DFT results

According to DFT-PBEsol, a neutral Ga vacancy (V_Ga) in ordered In0.5Ga0.5BAs2 (space group P1, no. 1) (relative to the pure elements, supercell of 32 atoms) has a formation enthalpy of 1.8 eV.

At the r2SCAN+D3(BJ) level, a neutral Pt vacancy (V_Pt) in TiPtS3Se (space group Cm, no. 8) (relative to the pure elements, supercell of 36 atoms) shows a formation enthalpy of 3.1 eV.

According to PET-OMAD-S (machine-learned potential), ScTiP (scandium titanium phosphide) (space group P4/nmm, no. 129) has a C44 of 82.42 GPa, a VRH Poisson's ratio of 0.276, a polycrystalline longitudinal elastic wave velocity v_l of 6.925 km/s, a polycrystalline transverse sound velocity of 3.850 km/s and a Debye temperature (elastic) of 505.3 K.

According to DFT-r2SCAN, Cs2As3 (cesium arsenide) (space group Fmmm, no. 69) has an a-axis length of 9.751 Å, a cell parameter along the b axis of 10.53 Å and a lattice constant c of 15.80 Å.

At the DFT-r2SCAN level, the (0 1 0) surface of europium dihydride (EuH2) (space group Pnma, no. 62) (film thickness 5.4 Å) shows an ionization potential (IP) of 1.7 eV.

According to vdW-DF-C09, the (10-10) surface of Pd2AgZn6 (space group P-62m) (12.8 Å film) has a density of states within about 0.2 eV of the Fermi energy of 0.319 states/eV per atom.

At the PBEsol+DMFT level, a substitutional Ti impurity at the vanadium site (Ti_V) in trivanadium tetrasulfide (V3S4) (space group P63/m, no. 176) (site fraction 1/12) shows a maximum long-time d-shell magnetic moment in the paramagnetic phase of 0.579 μB and a maximum instantaneous local moment of a d shell of 1.920 μB.

According to DFT-r2SCAN, intermetallic Sc5PdNi4(1 1 0) surface (space group P4/mmm, no. 123) (film thickness 8.9 Å) has a density of states within about 0.2 eV of the Fermi energy of 0.647 states/eV per atom.

According to DFT-HSE06, intermetallic TiAg4(1 0 0) surface (space group I4/m, no. 87) (film thickness 16.1 Å) (remark: doubtful: it includes the strain energy of another functional's geometry) has a surface energy γ of 1.5 J/m2.

At the WC level, intermetallic Ti3RhPt2(1 1 0) surface (space group P4/mmm, no. 123) (film thickness 8.0 Å) (remark: doubtful: it includes the strain energy of another functional's geometry) shows a surface energy γ of 2.5 J/m2.

According to DFT-PBEsol, intermetallic MnPt5Ni6(0 1 0) surface (space group Cmmm, no. 65) (film thickness 5.6 Å) has a WF of 5.3 eV.

As measured, Mn3Sn (P63/mmc) has a band gap of 0 eV (a metal, no gap). According to DFT-PBEsol, intermetallic Mn3Sn (space group Fm-3m, no. 225) (remark: not the ground state) has a theoretical band gap of 0.0 eV.

According to N12-SX, ordered Cs0.5Rb0.5YSe2(11-20) surface (space group P-6m2, no. 187) (film thickness 6.3 Å) has an E_vac − E_CBM of 1.8 eV.

At the DFT-HSE06 level, LiYbS2 (space group R-3m) shows a density of states within about 0.4 eV of the Fermi energy of 0.593 states/eV per atom.

According to r2SCAN+SOC, TiCu2F8 (titanium copper fluoride) (space group P-3m1, no. 164) has a net magnetization of 0.2 μB/atom.

According to rVV10, a sheet of InSbSe3 (space group Cmc21) (1 layer) has an ionization potential (IP) of 5.5 eV.

According to PET-OMat-S (machine-learned potential), a substitutional Co impurity at the Cu site (Co_Cu) in NaCuZrS3 (sodium copper zirconium sulfide) (space group Cmcm, no. 63) (site fraction 1/6) has a substitutional energy of 0.5 eV.

At the SevenNet-0 (machine-learned potential) level, a substitutional P impurity at the As site (P_As) in La2Pt3As (lanthanum platinum arsenide) (space group Fmmm, no. 69) (site fraction 1/6) shows a substitutional energy of -0.4 eV.

At the AM05 level, a neutral P-on-B antisite (P_B) in LaCo2BP (space group I4mm, no. 107) (supercell of 25 atoms) shows a density of states within about 0.4 eV of the Fermi energy of 0.693 states/eV per atom.

According to DFT-HSE06, a (110)-oriented slab of intermetallic Sr5MgIn4 (around 9 Å in thickness) has a density of states within about 0.2 eV of the Fermi energy of 0.663 states/eV per atom.

At the DFT-HSE06 level, intermetallic Hf6PdGa2(10-10) surface (space group P-62m, no. 189) (film thickness 20.2 Å) (remark: doubtful: it includes the strain energy of another functional's geometry) shows a surface energy γ of 2.1 J/m2.

At the r2SCAN-L level, intermetallic Ni5ZnAl2 (space group Cmmm, no. 65) shows a density of states within about 0.4 eV of the Fermi energy of 0.454 states/eV per atom.

At the DFT-r2SCAN level, TiMo3 (space group Fm-3m) shows a density of states within about 0.2 eV of the Fermi energy of 0.782 states/eV per atom and an avg. Fermi velocity v_F of 5.700 10⁵ m/s.

At the MACE-MPA-0 (machine-learned potential) level, Si substituting for Cu in B2 PdCu (space group Pm-3m) (1 in 16) shows a substitutional energy of -2.1 eV.